Calculated properties

compound & symmetry & system & lab value & method & remark & result \\
\hline
ZnTe (F-43m) with I on 3.12% of the Te sites (5.6×10²⁰ cm⁻³) & - & periodic array of neutral dopants, at the undoped r2SCAN+rVV10 lattice, no spin-orbit coupling & - & HSE06 on r2SCAN geometries & not checked against measurements & L-valley offset from the conduction band edge in the undoped material 0.396 eV; change with doping in the height of the L valley above the conduction band edge 0.012 eV \\
Mg3CdTe4 & P-43m & Re on Cd's site, an ordered alloy & - & r2SCAN+rVV10 with HSE06 band edges & spin-orbit coupling matters here, and is left out; less sure for a partly filled d or f shell; the host's gap may be too narrow & charge-state transition level (2+/+) referenced to the VBM 0.57 eV; charge-state transition level (2+/+) under the CBM 2.18 eV \\
Si & - & As substitutional paired with an As substitutional (AsSi–AsSi), total spin moment of 0 μB in the +2 charge state and 1 μB in the +1 charge state & - & HISS & the pair isn't bound at some charges & ΔQ (+2/+1) 2.05 amu^½ Å; peak atomic displacement for the +2/+1 charge-state pair 0.13 Å \\
Rh(CH$_2$CHCH$_2$)(CO)$_2$(ad) → Rh(CH$_2$CHCH)(CO)$_2$(ad) + H(ad) on Al/Rh-terminated RhAl(110) precovered with C$_2$H$_5$ at 4.0 × 10¹⁴ cm⁻² & - & A = 1.01 nm² & - & harmonic transition-state theory on r2SCAN+rVV10//rev-vdW-DF2 & the same calculation in rev-vdW-DF2 missed its lab check on clean surfaces' barriers; the layer rearranges into a higher form than its reference, and a lower one may exist; the barrier may be too high, as the path starts above the reactants' lowest state; may be too fast, as any rise to the separated fragments isn't counted & base-10 logarithm of the forward reaction rate constant in s⁻¹ at 200 °C -1.0; base-10 logarithm of the forward reaction rate constant in s⁻¹ at 300 °C 1.5; base-10 logarithm of the forward reaction rate constant in s⁻¹ at 400 °C 3.2 \\
HfC & Fm-3m, #225 & vacancy-mediated migration of Ta, substituting for Hf, as a complex with a vacant Hf site & - & r2SCAN & - & Bader charge on Ta in the most stable configuration 1.87 e; m_Ta, lowest-energy state 0 Bohr magnetons; relaxation volume Ω$_{rel}$ of the lowest-energy state -0.9 Å³; shortest Ta-C distance in the lowest-energy state 2.09 Å \\
a-InZnO (In:Zn = 2:1) & - & Zn atom (bonded to 4 O; 2.26 Å from the defect) at interstitial H (charge -1; as H on metal; nearest metals Zn at 1.8 Å, In at 1.9 Å, Zn at 2.3 Å, Zn at 2.9 Å and In at 3.5 Å) & - & HSE06 on r2SCAN geometries & such values missed their lab check; a learned potential made the glass; usually not the lowest form at this charge & ⁶⁷Zn quadrupole coupling constant (C_Q) 26.6 MHz \\
O-transfer step from adsorbed CHCCHCHCO to the Ir(100) surface, CHCCHCHCO* → CHCCHCHC* + O* & - & - & - & optB88-vdW//rev-vdW-DF2 & not checked against measurements & ΔE of reaction with adsorbates at infinite separation 0.13 eV \\
Pt(112) surface & Fm-3m, #225 & non-reconstructed, misoriented from the (111) plane & Pt (Fm-3m): mean surface energy = 2.28 J/m² (polycrystal) & PBEsol & not checked against measurements & surface formation energy 2.1 J m⁻² \\
dissociation of adsorbed cyclo[CH(SiCl)CHCHCHCH] into adsorbed Cp and SiCl on the Si-terminated HfSi(210) surface (lattice parameters b < c < a) & - & - & - & harmonic transition-state theory on RPBE//rev-vdW-DF2 & the saddle has no imaginary mode on a rigid slab & base-10 logarithm of the forward reaction rate constant in s⁻¹ at 200 °C 4.8; base-10 logarithm of the forward reaction rate constant in s⁻¹ at 300 °C 6.1; base-10 logarithm of the forward reaction rate constant in s⁻¹ at 400 °C 7.0; common logarithm of the rate constant of the back reaction in s⁻¹ per site, at 300 °C and unit coverages 4.3 \\
monoclinic HfO$_2$ & - & Pb-for-Hf substitution (PbHf), charge +1, spin 1/2, about C1 symmetry, nucleus: Pb with 7 O at 2.10 to 2.35 Å, part of the defect, 2.35 Å from the atom with the most spin & - & PBEsol on HSE06 geometries & the isotropic part lacks core polarization & isotropic hyperfine splitting constant of ²⁰⁷Pb -199 MHz; anisotropic ²⁰⁷Pb hyperfine constant b (A∥ = a + 2b) -3.44 MHz \\
α-quartz SiO2 & P3221 & Ge on Si's site next to interstitial Na, net spin 1 μB at charge 0 and 0 μB at charge -1, in a metastable form at charge -1 & - & r2SCAN & one charge is never the lowest (negative U); such barriers missed their lab check, and real ones can be far lower & electron capture barrier E$_b$ (classical, CCD, initial charge state q = 0) 0.02 eV; activation barrier for capture of an electron at charge 0, Marcus model 0.02 eV; ΔE$_b$ for hole capture, q = -1 (classical, from potential energy curves along the configuration coordinate) 1.76 eV; activation barrier for capture of a hole at charge -1, Marcus model 1.19 eV \\
gaseous BMe2(iPr) & - & name: isopropyldimethylborane & - & G0W0@ωB97X-D3(BJ)//ωB97X-D3(BJ) & - & IE of occupied level 1, numbered from the top with degenerate levels merged 10.3 eV; IE of occupied level 2, numbered from the top with degenerate levels merged 11.0 eV; IE of occupied level 3, numbered from the top with degenerate levels merged 12.2 eV; IE of occupied level 4, numbered from the top with degenerate levels merged 13.4 eV; IE of occupied level 5, numbered from the top with degenerate levels merged 13.7 eV; IE of occupied level 6, numbered from the top with degenerate levels merged 14.0 eV \\
migration of the O atom deeper into PtSi at its Si-terminated (011) surface & - & b < a < c, O coverage 1.3 nm⁻², from the lowest-energy adsorption site to the lowest-energy site at depth ≤ 2.37 Å & - & BEEF-vdW on rescaled rev-vdW-DF2 geometries & not checked against measurements; metastable, as a structure with a displaced host atom lies lower; the saddle leads to a state with a displaced host atom & energy barrier for the entire pathway, neglecting zero-point vibrational energy 2.70 eV \\
ordered Hf$_{0.5}$Zr$_{0.5}$O$_2$ & Pc, #7 & Ga-for-Hf substitution paired with H at an interstitial site (Ga$_{Hf}$–H$_{i}$), polar orthorhombic phase, Hf and Zr in alternate (001) planes, charge +1, spin 1/2, about C1 symmetry, nucleus: Hf with 7 O at 2.02 to 2.23 Å, 2.02 Å from the atom with the most spin & - & PBEsol on HSE06 geometries & a lower, rearranged state exists; the isotropic part lacks core polarization & A$_{iso}$(¹⁷⁷Hf) -19.8 MHz; ¹⁷⁷Hf anisotropic hyperfine parameter b (A∥ = a + 2b) 0.29 MHz \\
bare Co(0001) & - & N atom (bonded to N and C, and to 2 Co of the surface) of intact adsorbed benzotriazole, coverage 1.19 per nm² & - & r2SCAN ΔSCF on r2SCAN+rVV10 geometries & not checked against measurements & core-level N 1s binding-energy shift (relative to N bonded to N and C in gaseous benzotriazole, after adding the adsorbate-free surface's work function) -0.61 eV; initial-state part of the N 1s shift (relative to N bonded to N and C in gaseous benzotriazole, after adding the adsorbate-free surface's work function) 2.78 eV; final-state (screening) part of the N 1s shift (relative to N bonded to N and C in gaseous benzotriazole, after adding the adsorbate-free surface's work function) -3.39 eV \\
ZnInGaO4 & R3m & Ge on Zn's site, ordered model, charge +2, no free-carrier scattering, 1e20 defects/cm³, 300 K, relaxation-time approximation & - & PBEsol (partly with r2SCAN force constants) + T-matrix and Boltzmann transport & the same calculation in r2SCAN missed its lab check on dopants that give free carriers; the defect's scattering is probably a little low; the real, disordered material conducts heat much less well & mean free path below which phonons carry 50% of the heat 200 nm \\
reaction Ru(cymene)(chd)(g) + 5 CH3CH(CH3)OH(g) → Ru(s) + 5 CH3C(CH3)O(g) + 8 C2H4(g) & - & chd: 1,3-cyclohexadiene, cymene: p-cymene & - & ωB97M-V with measured sublimation enthalpies & this method missed its lab check & enthalpy of reaction at 298 K 5.56 eV \\
La on W's site in amorphous Ta40W35Si25 & - & mean over sites & - & RPBE on r2SCAN geometries & not checked against measurements; a learned potential made the glass; only 2 sites gave a value & energy of substitution with La and W chemical potentials taken from the bulk elements 2.66 eV \\
gaseous Ru(EtCp)(CO) & - & name: carbonyl(ethylcyclopentadienyl)ruthenium & - & binary-encounter-Bethe (BEB) theory on G0W0 levels//ωB97X-D3(BJ) & not checked against measurements & electron-impact total ionization cross section (TICS) at 8 eV 0.369 Å²; electron-impact total ionization cross section (TICS) at 10 eV 1.61 Å²; electron-impact total ionization cross section (TICS) at 12 eV 3.21 Å²; electron-impact total ionization cross section (TICS) at 15 eV 6.25 Å²; electron-impact total ionization cross section (TICS) at 20 eV 12.2 Å²; electron-impact total ionization cross section (TICS) at 30 eV 20.5 Å² \\
Sb-substituted ZnSe (F-43m, Se-site dopant fraction 6.25%, dopant concentration 1.4×10²¹ cm⁻³) & - & periodic dopants in the neutral charge state, lattice vectors of the r2SCAN-relaxed undoped host & - & r2SCAN & not checked against measurements & average linear lattice strain if the cell were allowed to relax 0.488 %; dopant-induced linear strain normalized to dopant density 3.55 Å³; calculated band gap change due to dopant-induced lattice strain alone -0.063 eV \\
amorphous In-Ga-Zn oxide (In:Ga:Zn = 2:1:2) & - & O atom (bonded to 2 In and 2 Zn; to 2 In, 1 Ga and 1 Zn without the defect; 3.93 Å from the defect) at an O vacancy with one H 2.1 Å away (charge -1; as H on metal; the missing O was bonded to 3 In and 1 Zn; the metals nearest to the vacant site are Zn at 1.7 Å, In at 1.7 Å, In at 2.1 Å, In at 2.6 Å and Zn at 3.6 Å) & - & HSE06 on r2SCAN geometries & such values missed their lab check; a learned potential made the glass; it may ionize in a larger cell; metals trap two of the electrons, and in HSE06 such forms are almost never as stable as charge +1 & ¹⁷O quadrupole coupling constant (C_Q) 3.12 MHz \\
RhCl(CO)$_2$ + PH$_3$ → RhH(PH$_2$)Cl(CO)$_2$ (gas phase, oxidative addition) & - & - & - & transition-state theory with Eckart tunneling on r2SCAN-D4//ωB97X-D3(BJ) & the same calculation in ωB97M-V missed its lab check on rates; overstated, as the saddle lies below the reactants; may be far slower at low pressure; the pair may be trapped as a complex & log10(k$_∞$/cm³ molecule⁻¹ s⁻¹) at 100 °C -9.4; log10(k$_∞$/cm³ molecule⁻¹ s⁻¹) at 200 °C -9.4; log10(k$_∞$/cm³ molecule⁻¹ s⁻¹) at 300 °C -9.7; log10(k$_∞$/cm³ molecule⁻¹ s⁻¹) at 400 °C -10.1 \\
ZnSe & - & selenium–zinc divacancy (VSe–VZn), charge 0, atom: Se with 3 Zn at 2.38 to 2.40 Å, 2.3 Å from the defect & - & HSE06 ΔSCF on r2SCAN geometries & such values missed their lab check, which had only other elements & binding-energy shift of the Se 3d photoemission peak from its position in the defect-free material -0.79 eV \\
a-InZnO (In:Zn = 1:5) & - & Zn atom (bonded to 4 O; 2.28 Å from the defect) at interstitial H (charge +1; as a hydroxyl; nearest metals Zn at 2.2 Å, Zn at 2.3 Å, Zn at 2.4 Å, Zn at 2.5 Å and Zn at 2.6 Å) & - & HSE06 on r2SCAN geometries & such values missed their lab check; a learned potential made the glass & ⁶⁷Zn quadrupole coupling constant (C_Q) -16.5 MHz \\